[TASK on r2SCAN+rVV10 geometries] a shorted capacitor of tetragonal (P4mm) BaTiO3 (001) between Al(001) electrodes, 17 cation planes thick, ending in TiO2, fcc Al strained to fit the film, abrupt single-domain model (remark: the same calculation in r2SCAN+rVV10 missed its lab check; carriers spilled into the film in r2SCAN+rVV10, so barriers and fields reflect a pinned band edge, not the interface; includes any change in the interface's bonding): change in the interfacial barrier E_C − E_F on ferroelectric switching (P away from minus toward the electrode) = 0.00 eV
[r2SCAN meta-GGA] TaB2 (P6/mmm), Al on Ta's site (remark: not checked against measurements; the ideal crystal is unstable in this method): E_sol(Al), μ_Al = E_bulk(Al), μ_Ta = E_bulk(Ta) = 2.09 eV
[DFT (PBEsol)] polar orthorhombic (Pca21) ZrO2 with Sc on 6.25% of the cation sites and Nb on 6.25% of the cation sites, stress-free, one quasi-random Zr28Sc2Nb2O64 cell, single domain, axis 1 the long one and 3 along the polarization as counted from fluorite (remark: not checked against measurements): elastic tensor component C11 = 353 GPa, elastic tensor component C22 = 370 GPa, elastic tensor component C33 = 360 GPa, elastic tensor component C23 = 123 GPa, elastic tensor component C13 = 106 GPa, elastic tensor component C12 = 139 GPa
[RPBE on rescaled rev-vdW-DF2 geometries] Al in place of one Ru atom 4.2 Å below the Al/Ru-terminated RuAl(110) surface (remark: the same calculation in rev-vdW-DF2 missed its lab check on pure metals): substitution energy of Al for Ru relative to bulk Al and bulk Ru = 0.27 eV
[HSE06-D3(BJ)//r2SCAN+rVV10 with a ωB97M-V cluster correction] H-covered Si0.5Ge0.5(001)-2×1, strained to the lattice of Si (−2.0%), reaction H(g) + H* → H2(g) (abstraction by a radical) at a surface Si atom, 2.36 nm² cell (remark: not checked against measurements; one random arrangement of the alloy): reaction energy from separated reactants to separated products = -1.03 eV, E(adsorbed products) − E(separated reactants), before desorption = -1.07 eV, product desorption energy = 0.03 eV
[r2SCAN meta-GGA] hcp Ru (P63/mmc), Be on Ru's site (remark: the same calculation in PBEsol missed its lab check): minimum principal component of the elastic dipole tensor (positive = expansive) = -6.6 eV, intermediate eigenvalue of the elastic dipole tensor (positive for lattice expansion) = -6.6 eV, maximum eigenvalue of the elastic dipole tensor P_ij (positive = expansive) = -5.5 eV
[r2SCAN+rVV10] Si dangling bond bonded to two C atoms and one N atom near the interface between nitrided SiO2 and 4H-SiC(11-20), 0.6 Å into the 4H-SiC from interface 2, total charge 0, reaction: Si-H + HF → Si-F + H2 (remark: one path at one site in one model; not checked against measurements): energy of the initial state with respect to a lone neutral passivated site and a free HF molecule = 0.36 eV, TS energy vs. isolated neutral passivated site + HF(g) = 1.68 eV, E_final − [E(isolated neutral passivated site) + E(HF, gas)] = -0.31 eV, reaction energy from isolated reactants to isolated products = -1.44 eV
[optB86b-vdW on r2SCAN geometries] dimolybdenum nitride (I41/amd, tetragonal), vacancy-mediated migration of titanium, on Mo's site, paired with a vacancy of Mo (remark: not checked against measurements; the host's order may not be its lowest; the perfect host can distort, which makes this less sure; may not be converged with the cell's size): vacancy–solute binding energy, positive for attraction = -0.27 eV
[r2SCAN+rVV10] polar orthorhombic (Pca21) ZrO2 with Sr on 3.12% of the cation sites and compensating vacancies on 1.56% of the O sites, (001) film at -2% biaxial strain, one quasi-random Zr31SrO63 cell, uniform polarization reversal with the polar and spacer layers swapping roles (remark: not checked against measurements): energy barrier for polarization reversal = 52.7 meV per formula unit, total energy change on polarization reversal with the dopant configuration frozen = 28.2 meV per formula unit, P_sp (half the switching charge along c) = 55.2 μC/cm²
[PBE0-D3(BJ)//ωB97X-D3(BJ)] gas-phase ion-pair formation e⁻ + RuCpEt(CO) → RuCp(CO)⁺ + C2H5⁻ + e⁻ (remark: not checked against measurements): 0 K thermochemical threshold energy = 9.81 eV
[r2SCAN+rVV10] isolated slab with 8 metal-atom layers built from bulk P21/c Hf0.5Zr0.5O2 in the (-101) orientation, Hf and Zr in alternate planes, in-plane lattice relaxed, with areas as cut, bare (remark: this method missed its lab check): cation interlayer relaxation Δd_1,2 vs. bulk (counted from the surface inward, top and bottom averaged) = -13.4 %, cation interlayer relaxation Δd_2,3 vs. bulk (counted from the surface inward, top and bottom averaged) = -5.3 %, cation interlayer relaxation Δd_3,4 vs. bulk (counted from the surface inward, top and bottom averaged) = 1.1 %, cation interlayer relaxation Δd_4,5 vs. bulk (counted from the surface inward, top and bottom averaged) = -4.0 %
[HSE06 hybrid DFT] indium(III) arsenide, F_i: nearest-neighbour F–As distance, charge state +1 = 1.89 Å, nearest-neighbour F–In distance, charge state -1 = 2.43 Å
[r2SCAN+rVV10] Te:HfO2 in the non-polar Pbcn phase, 6.25% Te on cation sites, stress-free, one quasi-random Hf30Te2O64 cell (remark: not checked against measurements): ΔE vs. Pca2_1 = 76.6 meV per formula unit
[r2SCAN+rVV10] MFM capacitor at V = 0 (film: Pca21 Hf0.5Zr0.5O2 (001), both electrodes: W (110)), 6 cation planes thick, ordered alloy, bcc W strained to fit the film, abrupt single-domain model, polarization counted from cubic fluorite (remark: not checked against measurements; the film is so thin that its interfaces distort its middle): polarization along the film normal for the mid-film structure at zero electric field, with respect to cubic fluorite = 59.2 μC/cm², electric displacement field (D) at the film midplane = 60.1 μC/cm², out-of-plane strain at the film center relative to bulk with the same in-plane lattice parameters = -0.5 %
[r2SCAN+rVV10] rock salt GaN with Lu on 33.3% of the cation sites, stress-free, one quasi-random Ga32Lu16N48 cell: effective coordination number of Ga = 4.7, mean bond length around Ga = 2.080 Å, effective coordination number of Lu = 5.8, mean bond length around Lu = 2.295 Å, effective coordination number of N = 4.8, mean bond length around N = 2.139 Å
[HSE06 hybrid DFT] 4H-silicon carbide (P63mc, hexagonal), (H_i–B_Si) defect complex, in its lowest form at each charge (remark: not checked against measurements): relaxation volume of the defect with charge 0 = -1.4 Å^3, strain derivative of the formation energy in charge state 0 under tensile biaxial strain in the (001) plane = 183 meV/%, slope of defect formation energy vs. axial tensile strain, uniaxial stress in the [100] direction, q = 0 = 72 meV/%